{"compound": "Ga4AlInN6", "space_group": "Cmmm", "system": "+1.6% uniaxial strain along [001], other dimensions held", "method": "GGA-PBEsol", "energy relative to the unstrained cell [meV/atom]": 2.529, "uniaxial stress, positive in tension [GPa]": 5.000}
{"compound": "In2Zr2Se3S3", "space_group": "Pm", "system": "+2% biaxial strain in the (001) plane", "method": "GGA-PBEsol", "remark": "doubtful", "energy relative to the unstrained cell [meV/atom]": 3.068}